First-principles data

Formula	Space group	System	Functional	Bader charge of the C atom (defect charge +2) [e]	Bader charge of the C atom (defect charge -2) [e]
tungstic oxide	P2_1/c, No. 14	C atom occupying a W lattice site	DFT (r2SCAN)	2.45	2.37